First-principles data

Q: What does HSE06 ΔSCF on r2SCAN+rVV10 geometries give for a C atom (bonded to 2 H, N and C) of intact adsorbed AlH3(NEtMe2) on hydroxyl-terminated α-Al2O3(0001) at a bridging OH coverage of 15.3 nm⁻² (θ = 0.73 nm⁻²) (remark: its lab check passed, but had no case like this)?
A: The EB(C 1s) (adsorbate-free surface E_vac = 0, calibrated to one experimental line) is 290.92 eV.

Task: estimate the HSE06 ΔSCF on r2SCAN+rVV10 geometries result for a C atom (bonded to 3 H and Ga; C-Ga 1.99 Å) of intact adsorbed GaMe3 on non-crystalline HfO2 carrying 6.7 fluorine atoms per nm² of surface (θ = 0.84 nm⁻²) (remark: its lab check passed, but had no case like this; one small patch, and a learned potential made the glass; the surface is metastable, as it has a lower form).
Answer: EB(C 1s) (adsorbate-free surface E_vac = 0, calibrated to one experimental line) 289.21 eV

Q: What does PBEsol ΔSCF on r2SCAN+rVV10 geometries give for a C atom (bonded to 3 H and C; 3.8 Å above the adsorbate-free surface's top heavy atom; one of 2 alike) of intact adsorbed SiH2(NEt2)2 on dehydrated a-SiO2 surface carrying free OH groups (1.4 per nm²) alongside strained, exposed Si atoms (θ = 0.69 nm⁻²) (remark: its lab check passed, but had no case like this; one small patch, and a learned potential made the glass; the surface is metastable, as it has a lower form; at best metastable, as a reacted form is lower)?
A: The EB(C 1s) (adsorbate-free surface E_vac = 0, calibrated to one experimental line) is 291.24 eV.

Task: estimate the PBEsol ΔSCF on r2SCAN+rVV10 geometries result for a C atom (in a molecule with no bond to the surface; bonded to 3 H and C) of intact adsorbed Si(nPr)Cl3 on bare Cu(111) (coverage 1.14 per nm²) (remark: its lab check passed, but had no case like this; at best metastable, as a reacted form is lower).
Answer: BE(C 1s) relative to the Fermi edge with single-line experimental calibration 284.40 eV

Q: What does r2SCAN ΔSCF on r2SCAN+rVV10 geometries give for a C atom (bonded to H, 2 C and Hf; C-C 1.43 to 1.46 Å, C-Hf 2.38 Å) of intact adsorbed Hf(MeCp)2Me(OMe) on clean Ru(0001) (θ = 0.63 nm⁻²) (remark: its lab check passed, but had no case like this; partly dissociated, with a bond stretched by over 18%; at best metastable, as a reacted form is lower)?
A: The BE(C 1s) relative to the Fermi edge with single-line experimental calibration is 283.96 eV.

Task: estimate the r2SCAN ΔSCF on r2SCAN+rVV10 geometries result for a C atom (bonded to 3 H and C; C-C 1.53 Å; one of 3 alike) of intact adsorbed SiH3(NiPr2) on bare AlN(10-10) (coverage 1.08 per nm²) (remark: its lab check passed, but had no case like this; at best metastable, as a reacted form is lower).
Answer: EB(C 1s) (adsorbate-free surface E_vac = 0, calibrated to one experimental line) 290.68 eV

Q: What does r2SCAN ΔSCF on r2SCAN+rVV10 geometries give for a C atom (bonded to 3 H and O; one of 4 alike) of intact adsorbed Ti(OMe)4 on Si(100)-(2×1) with every dimer capped by one OH and one H, the OH groups aligned on one side of the row (θ = 0.85 nm⁻²) (remark: its lab check passed, but had no case like this; the surface is metastable, as it has a lower form; at best metastable, as a reacted form is lower)?
A: The EB(C 1s) (adsorbate-free surface E_vac = 0, calibrated to one experimental line) is 291.09 eV.

Q: What does r2SCAN ΔSCF on r2SCAN+rVV10 geometries give for a C atom (in C3H9Si; bonded to 3 H and Si; C-Si 1.88 Å) of reacted SiMe3Cl (split into C3H9Si (on O) and Cl (on Ti)) on TiO2(110) (rutile, clean surface) (θ = 0.87 nm⁻²) (remark: its lab check passed, but had no case like this; other products may be lower)?
A: The EB(C 1s) (adsorbate-free surface E_vac = 0, calibrated to one experimental line) is 289.53 eV.